First-principles data

solid W(C9H14Si)2 (C9H14Si has SMILES C[Si](C)(C)c1ccccc1), hypothetical molecular crystal, packing as in the Cr analogue, space group P212121, 4 formula units per primitive cell
functional: rev-vdW-DF2
mean r(W–C): 2.290 Å
intermolecular d_min(C···H): 2.56 Å
shortest C···C contact between neighboring molecules: 3.38 Å
shortest H···H contact between neighboring molecules: 2.28 Å